DFT results

Compound, System, Method, Remark, Result
gaseous CuF2⁺, cation of: copper difluoride, ωB97M-V//ωB97X-D3(BJ), a ground state's spin is unsure, 2S+1 (ground state) 3
gaseous Mo(NtBu)H, name: (tert-butylimido)hydridomolybdenum, ωB97M-V//ωB97X-D3(BJ), -, 2S+1 (ground state) 4
gaseous Ru(Me-amd)2⁻, "anion of: bis(N,N'-dimethylacetamidinato)ruthenium", ωB97M-V//ωB97X-D3(BJ), more diffuse functions might bind the anion more, 2S+1 (ground state) 2
gaseous Te(vinyl)⁺, cation of: vinyltellurium, ωB97M-V//ωB97X-D3(BJ), -, 2S+1 (ground state) 3
gaseous W(NH2)Cl4, -, ωB97M-V//ωB97X-D3(BJ), -, multiplicity of the electronic ground state 2
gaseous Cu(dmap)2⁺, cation of: bis(1-dimethylamino-2-propoxo)copper, ωB97M-V//ωB97X-D3(BJ), -, 2S+1 (ground state) 1
gaseous WOF2, -, ωB97M-V//PBE0-D3(BJ), -, 2S+1 of the ground state 1
gaseous Al(NH2)2⁺, cation of: diamidoaluminium, ωB97M-V//ωB97X-D3(BJ), -, 2S+1 (ground state) 1
gaseous Mo(CO)2(N2), name: dicarbonyl(dinitrogen)molybdenum, ωB97M-V//ωB97X-D3(BJ), -, 2S+1 (ground state) 1
gaseous Mo(CO)4(PMe3)⁺, cation of: tetracarbonyl(trimethylphosphine)molybdenum, ωB97M-V//ωB97X-D3(BJ), -, 2S+1 (ground state) 2
gaseous Mo(N(CH3)2)3(SiH3), -, ωB97M-V//ωB97X-D3(BJ), a ground state's spin is unsure, multiplicity of the electronic ground state 3
gaseous PdOBr⁻, anion of: bromooxopalladium, ωB97M-V//ωB97X-D3(BJ), -, 2S+1 (ground state) 3
gaseous CoO2⁺, "rearranged, cation of: cobalt dioxide", ωB97M-V//ωB97X-D3(BJ), spin-contaminated; lacks the spin-orbit correction, 2S+1 (ground state) 3
gaseous MoOCl(OtBu), name: (tert-butoxo)chlorooxomolybdenum, ωB97M-V//ωB97X-D3(BJ), -, 2S+1 (ground state) 3
gaseous W(C6H6)⁻, anion of: (benzene)tungsten, ωB97M-V//ωB97X-D3(BJ), a ground state's spin is unsure, 2S+1 (ground state) 2
gaseous VS⁻, anion of: vanadium monosulfide, ωB97M-V//ωB97X-D3(BJ), a ground state's spin is unsure; spin-contaminated, 2S+1 (ground state) 3
gaseous Zn(Me-amd)⁺, "cation of: (N,N'-dimethylacetamidinato)zinc", ωB97M-V//ωB97X-D3(BJ), -, 2S+1 (ground state) 1
gaseous InBr2, -, ωB97M-V//PBE0-D3(BJ), -, ground-state 2S+1 2
gaseous ZrEtCl⁺, cation of: chloro(ethyl)zirconium, ωB97M-V//ωB97X-D3(BJ), -, 2S+1 (ground state) 2
gaseous RuO2F2⁻, anion of: difluorodioxoruthenium, ωB97M-V//ωB97X-D3(BJ), -, 2S+1 (ground state) 2
gaseous InMe2(NH3)⁻, "in loosely held pieces, anion of: amminedimethylindium", ωB97M-V//ωB97X-D3(BJ), -, 2S+1 (ground state) 1
gaseous SiF2(NMe2)⁺, cation of: (dimethylamido)difluorosilicon, ωB97M-V//ωB97X-D3(BJ), -, 2S+1 (ground state) 1
gaseous MnI⁻, anion of: manganese monoiodide, ωB97M-V//ωB97X-D3(BJ), -, 2S+1 (ground state) 6
gaseous BMe(OiPr)⁻, anion of: isopropoxo(methyl)boron, ωB97M-V//ωB97X-D3(BJ), -, 2S+1 (ground state) 1
gaseous YF2⁻, anion of: yttrium difluoride, ωB97M-V//ωB97X-D3(BJ), -, 2S+1 (ground state) 1
gaseous [VCl4]2, -, ωB97M-V//PBE0-D3(BJ), spin-contaminated; a ground state's spin is unsure, ground-state 2S+1 1
gaseous PtI3, -, ωB97M-V//PBE0-D3(BJ), -, ground-state 2S+1 2
gaseous Cu(acnac)2, acnac: 4-methylamino-3-penten-2-onato, ωB97M-V//PBE0-D3(BJ), -, ground-state 2S+1 2
gaseous IrCl3, name: iridium trichloride, ωB97M-V//ωB97X-D3(BJ), -, 2S+1 (ground state) 3
gaseous NiF(dmap)⁻, anion of: (1-dimethylamino-2-propoxo)fluoronickel, ωB97M-V//ωB97X-D3(BJ), -, 2S+1 (ground state) 2
gaseous WF2Cl2, name: dichlorodifluorotungsten, ωB97M-V//ωB97X-D3(BJ), -, 2S+1 (ground state) 3
gaseous MoO2(OH)⁻, anion of: hydroxodioxomolybdenum, ωB97M-V//ωB97X-D3(BJ), -, 2S+1 (ground state) 1